Calculated properties

monoclinic LiAuO2 (space group C2/m, #12) by GGA-PBEsol => formation enthalpy -0.9 eV per atom
hexagonal ReAlB4 (space group P6/mmm, #191) by GGA-PBEsol => formation enthalpy 0.0 eV per atom